Computed values

r2SCAN+rVV10 with HSE06 band edges predicts that P4/nmm Ba2OTe(001) on Fm-3m Rb2SnCl6(100) has a valence-band edge of the film above that of the substrate of 2.51 eV and a conduction-band edge of the film above that of the substrate of 1.15 eV.

r2SCAN+rVV10 gives an Ag(111) coating on NaF(110) an interfacial distance of 2.63 Å.

r2SCAN+rVV10 gives TaIr<sub>3</sub>(100) (Pm-3m) on top of LaSe(100) (Fm-3m) a work of separation of 2.82 J/m2, a shortest distance across the interface of 2.56 Å and a contact potential V<sub>c</sub> of 2.67 eV.

r2SCAN+rVV10 with HSE06 band edges gives the PbS(110) (Fm-3m)/LaAlO<sub>3</sub>(11-20) (R-3c) heterojunction a valence-band edge of the film above that of the substrate of 2.45 eV and a conduction-band edge of the film above that of the substrate of -2.35 eV.

r2SCAN+rVV10 with HSE06 band edges predicts that the MgSiAs<sub>2</sub>(110) (I-42d)/Si<sub>3</sub>Ge(210) (P-4m2) [diamond structure (310)] heterojunction has a valence-band edge of the film above that of the substrate of -0.845 eV and a conduction-band edge of the film above that of the substrate of 0.0863 eV.

r2SCAN+rVV10 with HSE06 band edges gives the Y<sub>2</sub>MoO<sub>6</sub>(010) (C2/c)/Cu<sub>3</sub>NbS<sub>4</sub>(110) (P-43m) heterojunction a valence-band edge of the film above that of the substrate of -2.10 eV and a conduction-band edge of the film above that of the substrate of -1.35 eV.

G0W0@r2SCAN predicts that Ca<sub>2</sub>Pb<sub>3</sub>O<sub>8</sub> [R-3m] has a calculated smallest vertical QP gap minus fundamental QP gap (G₀W₀ without e–h interaction) of 0.09 eV.

r2SCAN+rVV10 with HSE06 band edges predicts that a Ga(010) coating on LaScO<sub>3</sub>(001) has a Φ<sub>Bn</sub> of 2.09 eV.

r²SCAN predicts that the SrMg<sub>5</sub>Si<sub>2</sub> (130) surface [Immm] has a γ<sub>surf</sub> of 0.79 J/m2.

r2SCAN+rVV10 predicts that Ag(100) (Fm-3m) on top of LaTe(100) (Fm-3m) has a work of separation of 1.23 J/m2, a shortest distance across the interface of 2.91 Å and a contact potential V<sub>c</sub> of 1.54 eV.

r2SCAN+rVV10 with HSE06 band edges predicts that the RbI(100) (Fm-3m)/BiVO<sub>4</sub>(010) (C2/c) heterojunction has a valence-band edge of the film above that of the substrate of 0.942 eV and a conduction-band edge of the film above that of the substrate of 2.41 eV.

r²SCAN predicts that the (20-21) surface of Hf2ZnN [P63/mmc] has a γ<sub>surf</sub> of 1.84 J/m2.

r2SCAN+rVV10 predicts that Ca<sub>3</sub>V<sub>2</sub>O<sub>8</sub>(201) (C2/m) on top of CuGaSe<sub>2</sub>(103) (I-42d) has a work of separation of 0.943 J/m2, a shortest distance across the interface of 1.93 Å and an interfacial dipole energy of -1.78 eV.

r2SCAN+rVV10 with HSE06 band edges gives the RbErS<sub>2</sub>(10-14) (R-3m)/Ge(110) (Fd-3m) heterojunction (remark: 4f levels left out) a valence-band edge of the film above that of the substrate of -2.02 eV and a conduction-band edge of the film above that of the substrate of 0.471 eV.

r2SCAN+rVV10 gives TaSi<sub>2</sub>(10-11) (P6<sub>4</sub>22) on top of Sr<sub>2</sub>NI(11-20) (R-3m), coincidence cell 3 (remark: this method failed a lab check: work of separation) a work of separation of 1.42 J/m2.

a dielectric-dependent hybrid + SOC gives KTa0.75Nb0.25O3/AgNbO3 on AgNbO3(001) (remark: this method failed a lab check: barrier for electrons) a conduction-band edge of the second layer above that of the first layer of -0.344 eV.

r²SCAN gives AlAs(110) covered by V a specific interfacial energy of 0.620 J/m2.

r²SCAN gives LiGeSe<sub>2</sub> [P-1] a net magnetic moment μ of 0.00 μ_B/atom.

r2SCAN+rVV10 predicts that I4/mcm RbN3(001) on P-4m2 CdZnTe2(001) [zincblende (100)] has a work of separation of 0.439 J/m2, a shortest distance across the interface of 2.05 Å and an interfacial dipole energy of -3.52 eV.

r2SCAN+rVV10 with HSE06 band edges predicts that Cmme Pb2OClF(111) on P-3m1 La2O3(0001) has a valence-band edge of the film above that of the substrate of 0.173 eV and a conduction-band edge of the film above that of the substrate of -1.76 eV.

r2SCAN+rVV10 with HSE06 band edges predicts that Fm-3m Cu(100) on Cmc21 Y3GaO6(110) (remark: this method failed a lab check: a barrier's change between two metals on one substrate) has a Φ<sub>Bn</sub> of 2.05 eV and a Φ<sub>Bp</sub> of 3.38 eV.

r2SCAN+rVV10 predicts that BaSe(100) (Fm-3m) on top of RbLuS<sub>2</sub>(0001) (R-3m) has a work of separation of 0.175 J/m2, a shortest distance across the interface of 3.52 Å and an interfacial dipole energy of 0.498 eV.

r2SCAN+rVV10 gives Fm-3m Au(110) on P21/m ZrTe3(001) a work of separation of 1.25 J/m2, a shortest distance across the interface of 2.70 Å and a contact potential V<sub>c</sub> of 0.143 eV.

r2SCAN+rVV10 gives Pna21 LiB3O5(100) on C2/m AlNbO4(110) a work of separation of 0.911 J/m2, a shortest distance across the interface of 1.49 Å and an interfacial dipole energy of 0.0716 eV.

r2SCAN+rVV10 with HSE06 band edges gives the RbHoO<sub>2</sub>(0001) (R-3m)/K<sub>2</sub>O(111) (Fm-3m) heterojunction (remark: 4f levels left out) a valence-band edge of the film above that of the substrate of -0.778 eV and a conduction-band edge of the film above that of the substrate of 1.07 eV.

r2SCAN+rVV10 predicts that Ag(111) on AlF3(01−12) (rhombohedral trifluoride structure) has an interfacial distance of 2.40 Å.

r2SCAN+rVV10 predicts that DyNiSb(100) (F-43m) on top of Sr<sub>2</sub>TiO<sub>4</sub>(001) (I4/mmm) has a work of separation of 1.21 J/m2, a shortest distance across the interface of 1.77 Å and an interfacial dipole energy of 2.10 eV.

r2SCAN+rVV10 gives Zr(0001) (P6<sub>3</sub>/mmc) on top of NbIr<sub>3</sub>(111) (Pm-3m) a work of separation of 5.20 J/m2, a shortest distance across the interface of 2.59 Å and a contact potential V<sub>c</sub> of -0.940 eV.

Experimentally, ZnS (F-43m) has a density of 4.079 g/cm³ (sphalerite) and a cohesive energy of 609 kJ/mol (zinc blende). r²SCAN predicts that zinc-blende ZnS [F-43m] has a crystallographic density D<sub>x</sub> of 4.13 g/cm³, a formation energy ΔE<sub>cp</sub> relative to the most competing phases of -599 meV atom⁻¹ and a cohesive energy (E<sub>coh</sub>) of 3.19 eV/atom.

r2SCAN+rVV10 with HSE06 band edges gives the MgGeP<sub>2</sub>(110) (I-42d)/LaAsTe(100) (Pnma) heterojunction a valence-band edge of the film above that of the substrate of -1.10 eV and a conduction-band edge of the film above that of the substrate of 0.532 eV.

r2SCAN+rVV10 gives TaSi<sub>2</sub>(10-10) (P6<sub>4</sub>22) on top of Rb<sub>2</sub>CaH<sub>4</sub>(001) (I4/mmm) a shortest distance across the interface of 1.91 Å and an interfacial dipole energy of 2.84 eV.

r2SCAN+rVV10 with HSE06 band edges gives the KBr(110) (Fm-3m)/Ca<sub>3</sub>AsN(100) (Pnma) heterojunction a valence-band edge of the film above that of the substrate of -5.01 eV and a conduction-band edge of the film above that of the substrate of -1.12 eV.